Formula, Symmetry, System, Functional, Remark, Result
PtSi2, Fm-3m, on the lattice of NiSi2, WC, -, D(E) averaged from about 0.2 eV below to about 0.2 eV above EF 0.275 states/eV per atom; mean Fermi velocity ⟨vF⟩ 5.773 10⁵ m/s
Hg3SSeTe, Imm2, -, LDA, -, average volume per atom 28.7 Å³/atom
Ga4AlBN2As4, Cm, -, PET-OMat-S (machine-learned potential), -, VRH shear modulus G 46.43 GPa; Hill Young's modulus EH 117.8 GPa; maximum zone-centre phonon frequency ω_max of the modelled cell 604.0 cm-1; mixing energy relative to Ga2AlNAs2 and Ga2BNAs2 in the P3m1 structure 17.78 meV per atom; VRH Poisson's ratio 0.269; estimated Vickers hardness (empirical correlation) 7.011 GPa
PbZnSe2, Cm, on the lattice of CdZnSe2, optB86b-vdW, -, calculated E_gap 1.21 eV
RbScGeBr5Cl, P1, -, r²SCAN, -, ΔEf -1.69 eV/atom
BaNiF6, R-3m, +1% uniaxial strain along [1-100], r2SCAN0, -, calculated E_gap 4.94 eV
TiCrNiAl, F-43m, "+2.4% uniaxial strain along [001], other dimensions held", PBEsol, without LO-TO splitting, highest optical phonon frequency at Γ 323 cm-1
MgSc2InN, P4/mmm, -, PBEsol, -, D(E) averaged from about 0.2 eV below to about 0.2 eV above EF 0.227 states/eV per atom; VRH shear modulus G 79.67 GPa; Hill Young's modulus EH 189.9 GPa; elastic constant C11 217.2 GPa; elastic constant C12 54.68 GPa; elastic constant C13 59.04 GPa
ZnVGe, P4/nmm, -, PBEsol, -, bulk modulus B 128 GPa
ordered InAs0.25Sb0.75, P3m1, -, SevenNet-0 (machine-learned potential), -, average volume per atom 34.8 Å³/atom
MgCdSSe, R3m, -2.25% biaxial strain in the (0001) plane, DD-RSH-CAM, -, calculated E_gap 2.73 eV
Y2Ir2Zn, Immm, -, LDA, doubtful: it includes the strain energy of another functional's geometry, ΔEf -0.74 eV/atom
In4BAs2PSb2, Cm, -2.4% biaxial strain in the (001) plane, MACE-MPA-0 (machine-learned potential), -, E_strain 7.135 meV per atom; mean biaxial stress (tension positive) -1.718 GPa
Ba2IrNi, R3m, -, r2SCAN+D3(BJ), -, ΔEf -0.15 eV/atom
Cu2HgSiSTe3, Cm, -, PBEsol, -, VRH shear modulus G 23.82 GPa; Hill Young's modulus EH 63.11 GPa; maximum zone-centre phonon frequency ω_max of the modelled cell 435.6 cm-1; VRH Poisson's ratio 0.325; vL (polycrystal) 3.782 km/s; transverse elastic wave velocity in the polycrystal 1.928 km/s
SrNiCuSi, R3m, -, PET-OMat-S (machine-learned potential), -, VRH shear modulus G 30.34 GPa; Hill Young's modulus EH 79.49 GPa; elastic constant C11 164.8 GPa; elastic constant C12 60.20 GPa; elastic constant C13 30.34 GPa; elastic constant C33 92.43 GPa